{"formula": "B2NP", "sg": "Amm2, #38", "xc": "optB88-vdW", "reciprocal of the direction-averaged inverse hole effective mass [m_e]": 0.503}
{"formula": "ordered Ga0.5Al0.5N", "sg": "P3m1, #156", "case": "in the InAlN2 lattice", "xc": "PBE", "average nearest-neighbour interatomic distance [angstrom]": 2.033, "mean Ga-site bond distance (CN = 4) [angstrom]": 2.075}
{"formula": "Ti5CN4", "sg": "R-3m, #166", "case": "-2% (11-20) biaxial strain", "xc": "PBEsol", "lattice parameter a [angstrom]": 2.951, "c lattice constant [angstrom]": 35.88, "D_calc [g/cm³]": 5.567, "average nearest-neighbour interatomic distance [angstrom]": 2.066, "minimum first-shell coordination distance d_min of C [angstrom]": 2.075, "distance from C to its farthest first-shell neighbor [angstrom]": 2.105}
{"formula": "ordered Ge0.1Si0.9", "sg": "R3m, #160", "case": "-3% (0001) biaxial strain", "xc": "LDA", "lattice parameter a [angstrom]": 3.726, "c lattice constant [angstrom]": 47.68, "D_calc [g/cm³]": 2.828, "average nearest-neighbour interatomic distance [angstrom]": 2.307, "minimum first-shell coordination distance d_min of Si [angstrom]": 2.303, "distance from Si to its farthest first-shell neighbor [angstrom]": 2.375}